DFT results

## Ba5SnS6 (C2/m), (010) surface, 6.6 Å film
DFT (PBEsol) results
theoretical band gap: 0.8 eV

## tetragonal CrWNb₂C₂ (P4mm, no. 99)
DFT (LDA) results
theoretical band gap: 0.0 eV

## Cu2ZnAl2 (Pmmn)
hybrid DFT (HSE06) results
theoretical band gap: 0.0 eV

## orthorhombic NiCoTi₂Si₂(010) surface (Pmc2₁, no. 26), d_slab = 6.9 Å
hybrid DFT (HSE06) results
theoretical band gap: 0.0 eV

## trigonal calcium nitride (Ca₃N₂) (P3̄m1, no. 164), (112̄0) surface, d_slab = 5.8 Å
HSEsol results
theoretical band gap: 1.3 eV
expt.: bulk Ca3N2 (α, anti-bixbyite, Ia-3): band gap = 1.55 eV

## Pt7AlGe2 (I4/mmm)
r2SCAN+D3(BJ)-ATM results
theoretical band gap: 0.0 eV

## CuAl2-type In₂Ag(100) surface, d_slab = 10.2 Å
hybrid DFT (HSE06) results
theoretical band gap: 0.0 eV
expt.: bulk In2Ag (C16, I4/mcm): band gap = 0 eV (a metal, no gap)

## Hf3C2 (R-3m)
HISS results
theoretical band gap: 0.0 eV

## monoclinic AuPtCa₄(001) surface (C2/c, no. 15), d_slab = 5.5 Å
WC results
theoretical band gap: 0.0 eV

## Na2LiBiO4 (Fmmm)
DD-r2SCANH results
theoretical band gap: 3.1 eV

## MnSn (P6/mmm), (10-11) surface, 7.4 Å film
DFT (PBEsol) results
theoretical band gap: 0.0 eV

## tetragonal AgCs₂Cl₇(010) surface (I4/mmm, no. 139), d_slab = 7.6 Å
hybrid DFT (HSE06) results
theoretical band gap: 2.0 eV